tetragonal BeP2O6 [I-42d]; DFT-PBE; formation energy from the elements: -2.30 eV atom⁻¹